First-principles data

decomposition of surface-bound Ta(CH₃O) to Ta* and CH₃O* on Si-terminated TaSi₂ (101̄2)
functional: RPBE//rev-vdW-DF2
remark: the saddle has no imaginary mode on a rigid slab; the barrier may be too low, as DFT didn't follow the whole path
energy barrier for the surface reaction from the adsorbed initial state: 2.11 eV